DFT results

According to DFT-r2SCAN, Bi5Na14 (space group C2/m) has a volume of 29 Å³ per atom.
According to DFT-r2SCAN, Al3MgY2 (space group R-3m) has a magnetic moment of 0.0 μB per atom.
According to DFT-r2SCAN, BaMgC2O6 (space group R-3c) (spin-restricted) has a calculated band gap of 5.0 eV.
According to r2SCAN+rVV10, CsSnAsSe4 (space group P-1) has a volume of 32 Å³ per atom.